NaLiH2Se2 in Pnn2; LDA (remark: doubtful: it includes the strain energy of another functional's geometry); mixing energy relative to LiHSe and NaHSe in the Ama2 structure: 39.05 meV/atom